HSEsol run on CaZrO3 (11-20) surface (R3c), slab thickness = 11.3 Å finished: theoretical minimum direct band gap = 5.269 eV